Calculated properties

crystal	space group	system	method	remark	result
AlSiTe$_{3}$	P$\bar{3}$1m, no. 162	-	r²SCAN+rVV10	-	bulk modulus B 30 GPa
(110)-oriented chalcopyrite CuAlTe$_{2}$ surface	-	-	DFT-r2SCAN	-	ionization potential 5.16 eV
(001)-oriented Co₂NaS₄ surface	Pm	no spin	DFT-r2SCAN	-	specific surface energy 0.34 J/m2
(111)-oriented TiCrMn surface	Amm2, no. 38	-	DFT-r2SCAN	-	specific surface energy 2.33 J/m2
Cu$_{3}$PO$_{4}$	P$\bar{3}$m1, no. 164	-	DFT-r2SCAN	-	net magnetic moment μ 0.00 μ_B/atom
Zn$_{3}$Te$_{2}$S	P3m1, no. 156	-	r²SCAN+rVV10	-	E$_{f}$ -0.61 eV/atom
Mn5GeSi2	Amm2	-	PBEsol+DMFT at 600 K with a fixed double counting	-	proportion of states on the magnetic ions at the poorer edge of the DMFT band gap, defined as 0 if the gap is absent or set by a broad band 0.00 %; DMFT lasting moment m averaged over the Mn sites 2.28 μB
Mg$_{3}$Te$_{2}$S	P3m1, no. 156	-	r²SCAN+rVV10	-	mean atomic volume 29.4 Å3/atom
ErPbH	P$\bar{6}$m2, no. 187	-	r²SCAN+rVV10	-	mean atomic volume 19.1 Å3/atom
(101)-oriented P$_{4}$S$_{10}$ surface	P$\bar{1}$, no. 2	-	r²SCAN+D4	-	specific surface energy 0.10 J/m2
(0001)-oriented CoAs$_{2}$O$_{6}$ surface	P$\bar{3}$1m, no. 162	-	DFT-r2SCAN	may be polar	specific surface energy 1.79 J/m2
K2LiRuH6	P-3m1	-	DFT-HSE06	-	theoretical E$_{g}$^dir 2.46 eV